Calculations on Fe2Ni (Immm) with PBEsol yield a unit-cell edge length a of 2.512 Å, a unit-cell parameter b of 3.377 Å and a unit-cell edge length c of 7.819 Å.
With PBE, we obtain for chalcopyrite copper indium sulfide (I-42d) a unit-cell edge length a of 5.571 Å, a unit-cell edge length c of 11.22 Å, a D_calc of 4.624 g/cm^3, a mean nearest-neighbour distance of 2.374 Å and a minimum interatomic distance of 2.327 Å. Measurements on CuInS2 (I-42d) find a = 5.51, c = 11.05 Å (roquesite) and a density of 4.75 g/cm³ (chalcopyrite).
Calculations on rutile-type chromium dioxide with PBEsol yield a unit-cell edge length a of 4.394 Å, a unit-cell edge length c of 2.891 Å, a D_calc of 4.998 g/cm^3, a mean nearest-neighbour distance of 1.884 Å and a minimum interatomic distance of 1.884 Å. As measured, it has a = 4.41 Å and a density of 4.9 g/cm³.
Calculations on Pt4S2SbSe5 (P3m1) (far pair) with PBE+D3(BJ) yield a unit-cell edge length a of 7.513 Å, a unit-cell edge length c of 9.569 Å and a shortest Sb···Sb pair distance d_min of 4.782 Å.